Computed values

formula; symmetry; system; theory; remark; result
polar orthorhombic ZrO2 (space group Pca2_1) with 3.12% of the cations replaced by Ge and 3.12% by Ti; -; unstressed, disorder represented by a single Zr30GeTiO64 quasirandom cell; HSE06; -; "mean static permittivity (at fixed strain) 27.2; static permittivity along the long axis a (at fixed strain) 21.1; static permittivity along b (at fixed strain) 29.9; static permittivity along the polar axis c (at fixed strain) 30.7"
Si(100)(2×1)-Br, one Br atop each dimer atom; -; "etch step (*Si)2SiBr2 + H(g) → (*Si)SiHBr2 + *Si• (H• breaking the Si-Si back bond; once the site has reacted with 1 Br2), cell area 1.18 nm²"; r2SCAN+rVV10; "includes the strain of a crowded layer; one ligand starts as a bridge to another atom; other bonds change too"; zero-point correction to the reaction energy (from the separated reactants to the product) 0.19 eV
ruthenium aluminide (RuAl); No. 221; [010]-oriented step edge on the aluminum-terminated (100) face, unreconstructed, one layer high, from the vicinal (501) surface with terraces 14.9 Å wide, second lowest-energy edge termination in PBEsol at midway chemical potentials, whose least coordinated atom is Al with 8 neighbours, with 0.5 fewer Al atoms per period than the crystal and its terraces would have, mean over the Ru atoms with 13 neighbours within 3.09 Å; PBEsol; -; "outward displacement from the bulk site (normal to the vicinal surface) 0.06 Å; mean change in its bond lengths from the bulk -0.6 %; centre of its occupied d states (relative to the Fermi level) -2.37 eV"
bis(hexafluoroacetylacetonato)copper adsorbed on bare Cu(111); -; coverage 0.67 per nm², intact; r2SCAN+rVV10; partly dissociated, with a bond stretched by over 18%; "shortest bond from adsorbate Cu to surface Cu 2.37 Å; shortest bond from adsorbate O to surface Cu 2.02 Å; largest change in Cu-O bond length on adsorption 2.561 Å; largest change in C-F bond length on adsorption 0.016 Å; largest change in C-C bond length on adsorption 0.015 Å"
nickel monoaluminide (NiAl); No. 221; stretched along [110], otherwise unconstrained; r2SCAN; -; "volume change (at 1% tensile strain) 0.4 %; volume change (at 2.5% tensile strain) 1.2 %; volume change (at 5% tensile strain) 2.5 %; volume change (at 7.5% tensile strain) 4.0 %"
decomposition of surface-bound CHCHCHCCH to surface-bound CHCCH and C2H2 on silicon-terminated TaSi2(10-12); -; -; harmonic transition-state theory on rev-vdW-DF2; this method missed its lab check on barriers; "log10 of the forward rate constant in s⁻¹ (200 °C) 3.1; log10 of the forward rate constant in s⁻¹ (300 °C) 4.8; log10 of the forward rate constant in s⁻¹ (400 °C) 5.9"
beta-Ga2O3; C2/m; vacancy of O, charge +1, spin 1/2, on the O site with 3 Ga at a mean 1.91 Å, about Cs symmetry, nucleus: Ga with 5 O at 1.90 to 2.03 Å, 3.49 Å from the atom with the most spin, mean of 2 alike; r2SCAN on HSE06 geometries; this charge is never the stable one; "quadrupole coupling eQVzz/h of ⁶⁹Ga 27.7 MHz; net spin on the atom (in its Voronoi cell) 0.064 electrons"
amorphous InGaZnO4 of low density (4.75 g/cm³); -; "In atom (with a share of the trapped electrons; neighbours O at 2.06, 2.13 and 2.22 Å; nearest metal Zn at 2.92 Å; 5.11 Å from the defect) at interstitial H (charge -1; as a hydroxyl; nearest metals Zn at 2.3 Å, In at 2.6 Å, In at 2.7 Å, In at 2.8 Å and Ga at 2.9 Å)"; HSE06 on r2SCAN geometries; "such values missed their lab check, which had only other elements; a learned potential made the glass; metals trap two of the electrons, and in HSE06 such forms are almost never as stable as charge +1; includes a lasting rearrangement of the glass"; "quadrupole coupling C_Q of ¹¹⁵In 263 MHz; field-gradient asymmetry η 0.74"
gas-phase reaction WF6 + Si(OOH)(OSiH3)3 → W(OOSi(OSiH3)3)F5 + HF; -; "second reactant: a molecular model of a hydroperoxide; surface modeled: silica"; transition-state theory with Eckart tunneling on ωB97M-V//ωB97X-D3(BJ); not checked against measurements; "log10 of the reaction probability per collision (100 °C, high-pressure limit) -16.8; log10 of the reaction probability per collision (200 °C, high-pressure limit) -14.6; log10 of the reaction probability per collision (300 °C, high-pressure limit) -13.3; log10 of the reaction probability per collision (400 °C, high-pressure limit) -12.3"
I4/mmm Pt2Si(112) with 14.6 O atoms per nm², deposited at random and annealed; -; ensemble average over 2 supercells, each 137 Å² in surface area; PBEsol + Boltzmann transport; the same calculation in r2SCAN missed its lab check on pure metals; "diffuseness 1 - p of electron scattering (share of drift momentum lost, 0 if specular) 0.869; added resistivity times thickness per surface of a thick film (averaged over current directions) 26.24 μΩ cm nm; added resistivity times thickness per surface of a thick film (current along [11-1]) 24.01 μΩ cm nm; added resistivity times thickness per surface of a thick film (current along [1-10]) 28.39 μΩ cm nm"
gallium arsenide (GaAs); -; hydrogen substitutional on arsenic (H_As), charge state -2, off-site H (interstitial–vacancy-like), free-carrier scattering neglected, defect concentration 1×10²⁰ cm⁻³; PBEsol (partly with r2SCAN force constants) + T-matrix and Boltzmann transport; "the same calculation in r2SCAN missed its lab check on dopants that give free carriers; the defect's scattering is probably a little low; may not be converged in the phonon mesh; from a small supercell, whose images affect the defect strongly; rough, as an atom is too loosely held to be harmonic; rough, as it relaxed to another structure than r2SCAN's; that move may be an artifact of one k-point; rough, as its distortion may be an artifact of one k-point"; "lattice thermal conductivity at 200 K 11.8 W/(m K); lattice thermal conductivity at 400 K 8.43 W/(m K); lattice thermal conductivity at 600 K 6.62 W/(m K)"
Si0.5Ge0.5(100)(2×1) at 1 ML H coverage (one H on each dimer atom); -; reaction Si-H* + SiMe3(NMe2) → Si-NMe2* + SiHMe3 (SiMe3(NMe2) = (dimethylamino)trimethylsilane), supercell area of 1.22 nm²; r2SCAN+rVV10; one random arrangement of the alloy; length of the new Si-N bond in the product 1.73 Å
a-SiO2 with OH coverage of 4.1 nm⁻²; -; "C atom (in a molecule with no bond to the surface; bonded to 3 H and C; C-C 1.52 Å; one of 2 alike) of intact adsorbed Zr(NEtMe)4, coverage = 0.69/nm2"; HSE06 ΔSCF on r2SCAN+rVV10 geometries; "its lab check passed, but had no case like this; one small patch, and a learned potential made the glass; the surface is metastable, as it has a lower form; at best metastable, as a reacted form is lower"; core-level C 1s binding energy (from the vacuum level of the adsorbate-free surface, calibrated to one measured line) 290.12 eV
amorphous InGaO_x (In/Ga = 1/1); -; O atom (bonded to 3 In and 1 Ga at 1.85 to 2.55 Å), melt-quench model no. 1, without defects; HSE06 on r2SCAN geometries; "such values missed their lab check; a learned potential made the glass"; quadrupole coupling C_Q of ¹⁷O 2.87 MHz
substitutional nitrogen impurity (N_O) in amorphous In-Ga-Zn-O of composition In:Ga:Zn = 1:1:4; -; oxygen site, nearest neighbors in the defect-free cell: Ga 1.84 Å, Zn 1.99 Å, In 2.18 Å, Zn 2.25 Å; DD-PBE0; "a learned potential made the glass; not checked against measurements, and a related check on crystals missed; a single hole may be bound too weakly; one site in one model"; effective correlation energy U 0.33 eV
bare monoclinic WO3(001); -; ordered monolayer of the carboxylic acid C12H24O3 (R-COOH → RCOO* + H*, R = 11-hydroxyundecyl, H* on a surface anion), 1.84 molecules per nm², 1 per cell; r2SCAN+rVV10 on rev-vdW-DF2 geometries; "this kind of calculation missed its lab check; such changes were mostly too negative; protons moved, so the layer isn't quite the equation's product"; change in work function on coating (the step in the vacuum level, with no band bending) -1.28 eV
the gas-phase reaction Si(NHtBu)(OMe)3 → Si(NH2)(OMe)3 + Me2C=CH2; -; -; r2SCAN-D4//PBE0-D3(BJ); not checked against measurements; reaction enthalpy at 298 K 64.6 kJ/mol
the gas-phase dissociative electron attachment e⁻ + AlMe3(NMe3) → AlMe3⁻ + NMe3; -; -; r2SCAN-D4//ωB97X-D3(BJ); not checked against measurements; thermochemical threshold energy at 0 K 1.11 eV
bare ruthenium(0001); -; reaction SiMe3Cl → SiC2H6* + CH3* + Cl* (SiMe3Cl = chlorotrimethylsilane), supercell area of 1.01 nm²; r2SCAN+rVV10; -; "Si-Cl distance at the transition state (a bond that the reaction breaks) 2.42 Å; lower bound on the transition state's imaginary frequency 165 cm-1"
bare molybdenum(110); -; "reaction MoCl5 → MoCl5* (between the inhibitors) at a full inhibitor layer of 1-octanethiol (bound by OctSH → C8H17S* + ½ H2; 5.9 per nm²), less one molecule per cell,, 1.54 nm² periodic slab, gas held at 10 Pa"; transition-state theory on optB88-vdW//r2SCAN+rVV10; "not checked against measurements; each molecule is taken to wait as the bound ion; from a constrained structure, not a true saddle; the adsorbed precursor is ionized, so this holds only at about one per cell; the inhibitors move aside, over an unknown barrier; the reference layer relaxed to a lower form; the top may be a constrained point on the way into the layer; with estimated vibrations"; "Arrhenius activation energy of the reaction from the adsorbed state (400 °C) 1.18 eV; log10 of the rate constant of the reaction from the adsorbed state in s⁻¹ (400 °C) 3.4"
clean (10-10) surface of GaN; -; "reaction GeH4(g) → GeH3* + H* (dissociative adsorption; GeH3 goes to the N atom and H to the Ga atom) at two bonded surface atoms (bare Ga and bare N), surface supercell of 1.32 nm²"; transition-state theory on RPBE//r2SCAN+rVV10; r2SCAN+rVV10 missed its lab check on barriers; "log10 of the rate of crossing the barrier in s⁻¹ (from the gas at 1 Torr, per free site, 700 °C) -0.7; log10 of the rate of crossing the barrier in s⁻¹ (from the gas at 1 Torr, per free site, 900 °C) 0.0; log10 of the rate of crossing the barrier in s⁻¹ (from the gas at 1 Torr, per free site, 1100 °C) 0.5"
single gas-phase pair of neutral S and Fe atoms; -; state: lowest found, energy reference: free atoms; scalar-relativistic CCSD(T); not checked against measurements; "interaction energy (0.2 Å apart) 7957.3 eV; interaction energy (0.25 Å apart) 5040.8 eV; interaction energy (0.3 Å apart) 3293.2 eV; interaction energy (0.35 Å apart) 2237.6 eV; interaction energy (0.4 Å apart) 1562.9 eV; interaction energy (0.45 Å apart) 1119.3 eV"
AlN (wurtzite), Gd content 33.3% of cation sites; -; film orientation (0001), biaxial strain +3%, one Al32Gd16N48 SQS, switching path: uniform, via layered hexagonal; LDA; -; spontaneous polarization (half the charge switched along c) 91.4 μC/cm²
wurtzite AlN with Ca on 16.7% of the cation sites and Zr on 16.7% of the cation sites; -; (0001) film at -2% biaxial strain, one quasi-random Al32Ca8Zr8N48 cell; r2SCAN+rVV10; -; "mean Born effective charge of N (perpendicular to c) -2.76 e; mean Born effective charge of N (along c) -2.85 e"